First-principles data

According to r2SCAN, Rh4Ge3Sb (Pm, no. 6) has a net magnetization of 0.00 μB per atom.
According to a search for surface states (r2SCAN+rVV10), AgLaBaTe3 (Pnma, no. 62) (remark: may differ on a face or cut of like energy) has a calculated surface E_g with a semi-local functional of 0.98 eV.
At the r2SCAN level, Ni2Zr(311) (Fd-3m, no. 227) (without spin polarization) shows an electron work function of 4.08 eV.
At the r2SCAN+U+rVV10 level, the (010) surface of LaVO3 (Pnma) shows a surface energy γ of 1.60 J/m².
According to the study of adsorption in HSE06 (starting from r2SCAN+rVV10's structures), SnCs2Te4(101) (Pnma, no. 62) (remark: at this coverage) has a HSE06-calculated hydrogen adsorption energy ΔE_H of 0.74 eV.
At the r2SCAN level, TiZnK2O4 (Pca21, no. 29) shows an incompressibility of 56 GPa.
According to r2SCAN, MoCr2Ba3O9 (P63/mmc, no. 194) has a maximum magnetic moment on an individual atom of 2.22 Bohr magnetons, a magnetic polarization J of 0.00 T and a FM stabilisation energy against the most favourable competing order of -99 meV per magnetic atom.
According to HSE06, Zr4YN6 (Cmcm, no. 63) has a calculated energy gap of 0.00 eV.
According to r2SCAN, GaNi2Ge3 (R3m, no. 160) has an incompressibility of 122 GPa.
At the r2SCAN+rVV10, without spin-orbit coupling, averaged at 300 K, over all directions level, Sm4O4Se3 (Amm2, no. 38) shows a direction-averaged hole mass of 0.49 m_0.
At the r2SCAN level, AgAs2 (C2/c, no. 15) shows a D_calc of 6.54 g/cm^3, a cohesive energy of the solid of 2.83 eV per atom and an electronic DOS g(E_F) of 0.32 per eV per atom.
At the r2SCAN+rVV10 level, P4O3S6 (P21/m) shows an incompressibility of 12 GPa.
According to r2SCAN, CsCl-type CuSc has a D_calc of 5.32 g/cm^3, an energy relative to the most stable decomposition products of -36 meV per atom, a cohesive energy of the solid of 4.23 eV per atom and an electronic DOS g(E_F) of 0.62 per eV per atom.
At the r2SCAN+rVV10 level, the (11-20) surface of InSnBr3 (R3c) shows a CO adsorption energy E_ads from the exchange-correlation functional used in this trial of -0.184 eV and a bond length of adsorbed CO of 1.125 angstrom.
According to r2SCAN, SnIn31N32 (Pm-3m, no. 221) has a cell volume per atom of 12.7 A^3/atom.
At the r2SCAN level, BiPd2Nd5 (I4/mcm, no. 140) (remark: 4f levels left out) shows a calculated energy gap of 0.00 eV.
According to r2SCAN+rVV10, antifluorite beryllium carbide(111) has a valence band maximum below the vacuum level of 3.54 eV.
According to r2SCAN, Au2Ge (Pbcn, no. 60) has a ΔH_f of 0.13 eV per atom.
At the r2SCAN level, Ta27S50 (P1, no. 1) shows a ΔH_f of -1.23 eV per atom.
According to r2SCAN, AlNiNb(111) (Amm2, no. 38) has a surface energy γ of 2.47 J/m².
At the G₀W₀@r2SCAN level, yttrium orthovanadate (I41/amd, no. 141) (gap: G0W0) shows a calculated minimum direct G0W0 band gap without excitonic effects of 5.20 eV.
At the r2SCAN level, ZrSc5C4(100) (C2/m, no. 12) shows an electron work function of 3.45 eV.
At the BEEF-vdW, on RPBE's structures level, Rh3Te8(10-11) (R-3, no. 148) shows an energy of adsorption E_ad of hydrogen at the BEEF-vdW level of -0.12 eV, an energy of adsorption E_ad of sulfur at the BEEF-vdW level of -0.15 eV and a hydrogen adsorption energy minus sulfur adsorption energy with the BEEF-vdW functional of 0.03 eV.
According to r2SCAN+U, W7Al8NiO32 (C2, no. 5) has a D_calc of 7.17 g/cm^3 and an energy relative to the most stable decomposition products of 37 meV per atom.
According to r2SCAN, V4SiC2 (P63/mmc) has an energy relative to the most stable decomposition products of 86 meV per atom and an electronic DOS g(E_F) of 0.51 per eV per atom.
According to r2SCAN+U, NiNa2SiO4 (Pc, no. 7) has a ΔH_f of -2.21 eV per atom.
According to r2SCAN+rVV10, Ag2GeS3 (Cmc21) has a D_calc of 4.85 g/cm^3, an energy relative to the most stable decomposition products of 13 meV per atom and a cohesive energy of the solid of 3.54 eV per atom. In the lab, Ag2GeS3 (Cmc21) shows a density of 4.828 g/cm³ (orthorhombic, calculated from lattice parameters, X-ray).
At the r2SCAN level, a fluorine interstitial defect in monoclinic Pt3Si shows an excess volume of the cell with one added F atom over the pristine cell of 14.3 Å³ and a net cell magnetic moment change ΔM for one added F atom of 0.00 Bohr magnetons.
At the r2SCAN level, the (10-10) surface of V2GeC (P63/mmc) shows a surface energy γ of 1.86 J/m².
According to G₀W₀@r2SCAN (with r2SCAN's spin-orbit coupling added), ZnCd4S5 (I-4, no. 82) has a calculated direct bandgap E_g,dir (G0W0 with SOC) of 2.47 eV and a calculated E_g,dir − E_g (G0W0+SOC) of 0.00 eV.
According to r2SCAN, PdNi7 (Fm-3m, no. 225) has a net magnetization of 0.70 μB per atom.
According to r2SCAN+rVV10, Cu3ZrSe3 (P-1) has a ΔH_f of -0.59 eV per atom.